DFT results

Crystal  Space group  Case  Functional  Specific surface energy [J m-2]
monoclinic Hf₄CuSi₄  C2/m  (001) face, terminated by half a layer of Cu, with HfSi beneath  r²SCAN  2.00
Mg4MnO5  C2/m  (101) surface, ending in Mg4MnO5 over Mg4MnO5  r²SCAN+U  1.00